Computed values

- junction between SiGe (6.25% Ge) and Si0.4375Ge0.5Sn0.0625, strained to Si0.625Ge0.375 (001): HSE06 + spin-orbit coupling conduction band lineup (second layer measured from the first layer) 0.349 eV, valence band lineup (first layer measured from the second layer) -0.516 eV, calculated band gap of the first layer 0.892 eV, calculated band gap of the second layer 0.726 eV
- fcc Cu(110)/cubic BP(110) junction: r2SCAN+rVV10 shortest distance across the interface 2.09 Å, interface dipole barrier -0.904 eV
- Ca3Hf2O7 (Cmc21), partner: Al(001): r2SCAN+rVV10 work of adhesion to Al(001) (r2SCAN+rVV10) 1.17 J m⁻², r2SCAN+rVV10 wetting ratio with Al(001) 0.48, γ_int with Al(001) (r²SCAN+rVV10) 1.19 J m⁻²
- monolayer GaS stacked on monolayer BiTeBr: HSE06 with r2SCAN's spin-orbit shift calculated band gap of the top layer 3.30 eV
- cubic NaBr(100)/cubic TiNiSn(100) junction: r2SCAN+rVV10 work of interfacial separation 0.855 J m⁻², shortest distance across the interface 2.62 Å, interface dipole barrier -1.95 eV
- cubic SrMg(110) contact to cubic ZnGa2O4(110): r2SCAN+rVV10 with HSE06 band edges (remark: this method failed a lab check: a barrier's change between two metals on one substrate) E_c − E_F at the interface 0.0825 eV, E_F − E_v at the interface 4.34 eV
- rhombohedral intermetallic Nd2PtAl3 (R-3m): r²SCAN (remark: the crystal is unstable) −ΔE for reaction with Mg(s) 0.70 eV per Mg atom
- Ti3In (Pm-3n): r²SCAN volume 18 Å^3/atom
- Ta(110)/Sr-terminated SrZrO3(101) (orthorhombic perovskite type) stack: r2SCAN+rVV10 interface distance d_int 2.42 Å
- Ho contact to BP(001): r2SCAN with HSE06 band edges (remark: this method failed a lab check: a barrier's change between two contacts on one III–V crystal; this method failed a lab check: a barrier's change between two nitrides or other such compounds on Si or Ge; 4f levels left out) E_c − E_F at the interface 0.735 eV, E_F − E_v at the interface 1.21 eV
- monolayer ZnPS3 stacked on monolayer MoS2: r2SCAN+rVV10 with HSE06 band edges (remark: this method failed a lab check: barrier for holes) valence band lineup (bottom layer measured from the top layer) 0.560 eV
- P63mc PbI2(0001) [4H polytype] on P4/mmm K2PdCl4(111): r2SCAN+rVV10 with HSE06 band edges valence band lineup (film measured from the substrate) 0.537 eV, conduction band lineup (film measured from the substrate) -0.313 eV
- monolayer PtTeS stacked on monolayer WSSe: r2SCAN+rVV10 (remark: unreliable, as it has next to no gap) interlayer binding energy 16.8 meV Å⁻², vertical distance between the layers 3.39 Å, interfacial dipole step ΔV 0.318 eV
- rutile RuO2(110)/cubic CaO(100) junction, fit 2: r2SCAN+rVV10 (remark: this method failed a lab check: work of separation) work of interfacial separation 0.675 J m⁻²
- Sr2Cd2SbAsF2 (Pmma): r2SCAN+rVV10 E_form -2.0 eV atom⁻¹
- cubic GaAs(100)/orthorhombic LaYO3(100) heterojunction: r2SCAN+rVV10 with HSE06 band edges valence band lineup (film measured from the substrate) 3.05 eV, conduction band lineup (film measured from the substrate) -2.00 eV
- cubic LaZn(110)/zinc-blende AlSb(110) junction: r2SCAN+rVV10 shortest distance across the interface 2.62 Å, interface dipole barrier -1.02 eV
- Fm-3m Au(100) on P21/c HfO2(11-1), fit 2: r2SCAN+rVV10 (remark: this method failed a lab check: work of separation) work of interfacial separation 0.866 J m⁻²
- V(110) on TiO2(101) (anatase structure): r2SCAN+rVV10 with HSE06 band edges E_c − E_F at the interface 0.00739 eV
- TiAl on InAs(001): r2SCAN with HSE06 band edges (remark: this method failed a lab check: a barrier's change between two contacts on one III–V crystal; this method failed a lab check: a barrier's change between two nitrides or other such compounds on Si or Ge) E_c − E_F at the interface -0.520 eV, E_F − E_v at the interface 0.769 eV
- hexagonal Ti(10-11)/cubic Li2S(110) junction, fit 3: r2SCAN+rVV10 shortest distance across the interface 2.48 Å, interface dipole barrier 1.59 eV
- tetragonal InGaSb2(100) [zincblende (110)]/orthorhombic YF3(010) heterojunction: r2SCAN+rVV10 with HSE06 band edges valence band lineup (film measured from the substrate) 6.48 eV, conduction band lineup (film measured from the substrate) -3.72 eV
- cubic NaCl(100)/tetragonal Cu2HgSiTe4(001) junction: r2SCAN+rVV10 work of interfacial separation 0.236 J m⁻², shortest distance across the interface 2.39 Å, interface dipole barrier -0.545 eV
- Pnma K2SO4(100) on C2/m NiPS3(001): r2SCAN+rVV10 work of interfacial separation 0.222 J m⁻², shortest distance across the interface 3.15 Å, interface dipole barrier -0.399 eV
- cubic CaSe(100)/tetragonal KGa3(112) junction: r2SCAN+rVV10 work of interfacial separation 0.487 J m⁻², shortest distance across the interface 2.68 Å, interface dipole barrier -0.127 eV
- Pd(001)/ZrSiO4(100) (zircon type) stack: r2SCAN+rVV10 interface distance d_int 1.85 Å
- orthorhombic Ru5Si3(010)/cubic SrO(100) junction: r2SCAN+rVV10 (remark: this method failed a lab check: work of separation) work of interfacial separation 1.14 J m⁻²
- hexagonal GaN(11-20)/cubic HfO2(110) heterojunction, fit 3: r2SCAN+rVV10 with HSE06 band edges valence band lineup (film measured from the substrate) 1.56 eV, conduction band lineup (film measured from the substrate) -0.675 eV [experimental value: the interface of GaN with HfO2: valence band offset = 0.3 eV (in size), conduction band offset = 1.7 eV (HfO2's edge is the higher, ALD HfO2, XPS)]
- cubic ZnS(110)/tetragonal CuGaSe2(110) heterojunction: r2SCAN+rVV10 with HSE06 band edges valence band lineup (film measured from the substrate) -1.26 eV, conduction band lineup (film measured from the substrate) 0.784 eV
- trigonal Ta6C2N (P-31m), partner: Mg(0001): r2SCAN+rVV10 work of adhesion to Mg(0001) (r2SCAN+rVV10) 3.31 J m⁻²
- trigonal Ta2C(0001)/hexagonal AlN(11-20) junction, fit 4: r2SCAN+rVV10 (remark: this method failed a lab check: work of separation) work of interfacial separation 2.79 J m⁻²
- WC-type ZrTe(10-10) contact to cubic ZnS(100): r2SCAN+rVV10 with HSE06 band edges (remark: this method failed a lab check: a barrier's change between two metals on one substrate) E_c − E_F at the interface 2.32 eV, E_F − E_v at the interface 1.08 eV